compound & space group & case & lab value & method & net magnetization [μB per atom] \\
\hline
VAlN$_2$H & P$\bar{6}$m2, hexagonal & (0001) biaxial strain, ε = +2% & - & SCAN & 0.19 \\
FeHgBaAs$_2$ & F222, orthorhombic & - & - & PBE & 0.00 \\
SnMn$_3$N & R$\bar{3}$m, rhombohedral & (0001) biaxial strain, ε = +2.4% & unstrained SnMn3N (perovskite, Pm-3m): saturation moment per atom = 0.396 μB (ferromagnetic, per Mn atom) & optB88-vdW & 0.00 \\
MoSnS2Se2 & P3m1 & on the lattice of ZrSnS2Se2 & - & LAK & 0.33 \\
RuSrO$_3$ & P4/mbm, tetragonal & - & RuSrO3 (Pnma): saturation moment per atom = 0.32 μB & PBEsol & 0.34 \\
VZrO$_4$ & Pmc2$_1$, orthorhombic & ferromagnetic & - & PBE & 0.17 \\
VSeS & P-6m2 & on the lattice of WSeS & - & HSE03 & 0.33 \\
NiTlCs$_2$F$_6$ & Fm$\bar{3}$m, cubic & - & - & PBEsol & 0.10 \\
ZrV3O8 & C2/m & - & - & PBE+U & 0.25 \\
trigonal V3ReS6Se2 & No. 156 & keeping the Mo3ReS6Se2 lattice & - & vdW-DF & 0.19 \\
Fe & Fm$\bar{3}$m, cubic & (110) biaxial strain, ε = +3% & unstrained Fe (phase not stated): saturation moment per atom = 2.22 μB (bulk crystalline) & PBE & 1.17 \\
L12 Fe3Ni & Pm-3m & -0.5% uniaxial strain along [001] & - & WC & 1.42 \\